First-principles data

[HSE06] MgRhCuZn [Pmmm]: atomic volume = 14 A^3/atom
[PET-MAD-S 1.6 (machine-learned potential)] InAl₅N₄P₂ [P3m1]: lowest Γ-point phonon frequency excluding acoustic modes (imaginary reported as negative) = 19.11 1/cm
[HSE06] PbCd₂SeS₂ [Cm] (remark: doubtful: it includes the strain energy of another functional's geometry): energy of mixing ΔE_mix (reference states: PbCd₂S₃ and PbCd₂Se₃, both in space group Imm2) = 0.276 meV per atom
[HISS] BaIr₂Ru [R3m]: density of states within about 0.2 eV of the Fermi energy = 0.689 states/eV per atom, avg. Fermi velocity v_F = 4.236 10⁵ m/s
[r2SCAN] germanium diphosphide (GeP₂) [Pa-3]: density of states within about 0.4 eV of the Fermi energy = 0.224 states/eV per atom
[PBEsol] TiHfAu [P4/nmm]: second-order elastic constant C33 = 157.1 GPa, second-order elastic constant C44 = 84.26 GPa, Drude ħω_p (rms average over x, y and z) = 4.030 eV, bare in-plane plasma frequency ω_p,ab = 4.531 eV, free-carrier plasma energy in the c direction = 2.770 eV, ρ × λ (directional average) = 10.57 10⁻¹⁶ Ω m²
[PET-OMat-S (machine-learned potential)] MgWRh₂ [P4/mmm] (remark: without LO-TO splitting): ω_max(Γ) = 293 1/cm
[r2SCAN] Bi₂Si₂O₇ [C2/m], pressure: 12 GPa: longest O bond length in the first coordination shell = 1.655 angstrom, ΔV/V_0 = -13.91 %
[HSE03] Ga₄NP₂Sb [P-4m2]: atomic volume = 20 A^3/atom
[PBEsol] CoIn₂ [I4/mcm]: B_0 = 54 GPa
[PBEsol] CeNiAs [P6₃/mmc]: total magnetic moment per atom = 0.3 μB/atom
[PET-OMAD-S (machine-learned potential)] half-Heusler TiPtSn [F-43m]: G_H = 54.96 GPa, Young's modulus (Voigt–Reuss–Hill average) = 146.2 GPa, second-order elastic constant C11 = 203.3 GPa, second-order elastic constant C12 = 112.8 GPa, second-order elastic constant C44 = 62.61 GPa, isotropic Poisson ratio (VRH) = 0.330